DFT results

Compound & Symmetry & System & Method & Remark & Result \\
\hline
ZrSn₂S₃Se₃ & P3m1 & +0.75% uniaxial deformation along [112̄0] & SCAN+rVV10 & - & energy relative to the unstrained cell 0.041 meV/atom; uniaxial stress, positive in tension 0.841 GPa \\
Ge₂Si & I4̄m2 & [001], [110] shear strain component = +3% & PET-OMAD-S (machine-learned potential) & - & energy relative to the unstrained cell 3.380 meV/atom; shear stress 1.638 GPa \\
8H-silicon carbide & - & +3% uniaxial deformation along [11̄00], cell otherwise fixed & PET-OMAD-S (machine-learned potential) & - & energy relative to the unstrained cell 13.11 meV/atom; uniaxial stress, positive in tension 13.26 GPa \\
strontium metatantalate & C2/m & [100], [010] shear strain component = +2.4% & r2SCAN+D3(BJ)+SOC & - & energy relative to the unstrained cell 1.273 meV/atom; shear stress 1.169 GPa \\
ordered In₀.₂Ga₀.₈P & R3m & +1% uniaxial deformation along [0001] & MACE-MPA-0 (machine-learned potential) & - & energy relative to the unstrained cell 0.836 meV/atom; uniaxial stress, positive in tension 1.212 GPa \\
Ge₅SSeTe₃ & Cm & -1% (001) biaxial strain & PET-OMAD-S (machine-learned potential) & - & energy relative to the unstrained cell 0.933 meV/atom; mean in-plane stress, positive in tension -0.614 GPa \\
Pb4SnTe5 & R-3m & -3% biaxial strain in the (0001) plane, other dimensions held & r2SCAN & - & energy relative to the unstrained cell 19.80 meV/atom; mean in-plane stress, positive in tension -3.286 GPa \\
2H-tungsten ditelluride & - & +2% uniaxial deformation along [0001], cell otherwise fixed & r2SCAN+rVV10 & - & energy relative to the unstrained cell 1.124 meV/atom; uniaxial stress, positive in tension 0.712 GPa \\
zirconium germanate & Cmmm & -1.5% uniaxial deformation along [100] & PBEsol & - & energy relative to the unstrained cell 2.702 meV/atom; uniaxial stress, positive in tension -5.078 GPa \\
Ag₃VTe₄ & P4̄3m & under biaxial strain of +2% in the (110) plane, other dimensions fixed & PBEsol & - & energy relative to the unstrained cell 3.631 meV/atom; mean in-plane stress, positive in tension 0.912 GPa \\
Si₃C₂ & Cm & -0.8% (001) biaxial strain & MEAM (force field) & doubtful: it relaxed to a cell whose proportions differ from the given one's by over 8% & energy relative to the unstrained cell -19.16 meV/atom; mean in-plane stress, positive in tension 6.294 GPa \\
Cs2Bi2O5 & P1 & -2.25% uniaxial strain along [100] & r2SCAN & - & energy relative to the unstrained cell 2.775 meV/atom; uniaxial stress, positive in tension -1.690 GPa \\
aluminum nitride & P4₂/mnm & +1.5% uniaxial deformation along [110] & SCAN & - & energy relative to the unstrained cell 2.365 meV/atom; uniaxial stress, positive in tension 4.767 GPa \\
rhombohedral LaGaO3 & R-3c & +3.6% biaxial strain in the (0001) plane, other dimensions held & WC & - & energy relative to the unstrained cell 38.52 meV/atom; mean in-plane stress, positive in tension 13.29 GPa \\
Mg2CdZnO4 & P-4m2 & +3% biaxial strain in the (001) plane & MACE-MPA-0 (machine-learned potential) & - & energy relative to the unstrained cell 6.038 meV/atom; mean in-plane stress, positive in tension 2.312 GPa \\
Ga₂BP₃ & Cmc2₁ & +1.5% uniaxial deformation along [010], cell otherwise fixed & MS0 & - & energy relative to the unstrained cell 2.815 meV/atom; uniaxial stress, positive in tension 3.160 GPa \\
NaLi₂BiBr₆ & R3̄ & +2.25% (0001) biaxial strain & PBEsol & - & energy relative to the unstrained cell 3.265 meV/atom; mean in-plane stress, positive in tension 0.778 GPa \\
rutile GeO2 & P42/mnm & +1.5% shear strain between [001] and [100] & r2SCAN & - & energy relative to the unstrained cell 1.044 meV/atom; shear stress 2.386 GPa \\
ZnGa₂STe₂Se & P1 & +0.8% (100) biaxial strain & PBEsol & - & energy relative to the unstrained cell 0.723 meV/atom; mean in-plane stress, positive in tension 0.553 GPa \\
ordered NiSn₁.₂₅Ge₀.₇₅ & P4̄3m & +2.4% uniaxial deformation along [001] & HISS & - & energy relative to the unstrained cell 4.363 meV/atom; uniaxial stress, positive in tension 3.237 GPa \\
antiperovskite Ca₃SnO & Pm3̄m & +0.75% (110) biaxial strain & optPBE-vdW & - & energy relative to the unstrained cell 0.885 meV/atom; mean in-plane stress, positive in tension 0.958 GPa \\
Ge3Si & Pmma & -3% biaxial strain in the (010) plane & vdW-DF3-opt2 & - & energy relative to the unstrained cell 21.16 meV/atom; mean in-plane stress, positive in tension -4.969 GPa \\
ordered Sn₀.₁₂₅Si₀.₈₇₅ & I4̄2m & under biaxial strain of -3% in the (001) plane, other dimensions fixed & r2SCAN & - & energy relative to the unstrained cell 26.84 meV/atom; mean in-plane stress, positive in tension -7.054 GPa \\
In5As4Sb & R3m & +1.5% uniaxial strain along [11-20] & LDA & - & energy relative to the unstrained cell 1.236 meV/atom; uniaxial stress, positive in tension 0.978 GPa \\
Y2ZrScP2 & Immm & -0.8% biaxial strain in the (001) plane & PET-OMAD-S (machine-learned potential) & - & energy relative to the unstrained cell 1.362 meV/atom; mean in-plane stress, positive in tension -1.379 GPa \\
Cs2GeCl5Br & I4mm & +1.6% uniaxial strain along [110], other dimensions held & r2SCAN & - & energy relative to the unstrained cell 0.458 meV/atom; uniaxial stress, positive in tension 0.284 GPa \\
CsK4CuO2Se & P4/mmm & +0.75% uniaxial strain along [001] & r2SCAN & - & energy relative to the unstrained cell 0.271 meV/atom; uniaxial stress, positive in tension 0.391 GPa \\
CsRbAl₂S₄ & C2 & -2% uniaxial deformation along [010] & PBEsol & - & energy relative to the unstrained cell 0.712 meV/atom; uniaxial stress, positive in tension -0.399 GPa \\
zinc-blende AlP & F-43m & +0.5% biaxial strain in the (110) plane & GFN1-xTB (tight binding) & - & energy relative to the unstrained cell 0.481 meV/atom; mean in-plane stress, positive in tension 0.682 GPa \\
RbNa₂SbO₄ & I4̄2m & under biaxial strain of +3% in the (001) plane, other dimensions fixed & r2SCAN+D3(BJ) & - & energy relative to the unstrained cell 11.13 meV/atom; mean in-plane stress, positive in tension 3.297 GPa \\
delta-AuSn & P6₃/mmc & +2.4% (0001) biaxial strain & r2SCAN+D3(BJ) & doubtful & energy relative to the unstrained cell 13.60 meV/atom \\
B2 potassium hydride & - & under biaxial strain of +2.4% in the (001) plane, other dimensions fixed & PBEsol & - & energy relative to the unstrained cell 3.168 meV/atom; mean in-plane stress, positive in tension 1.206 GPa \\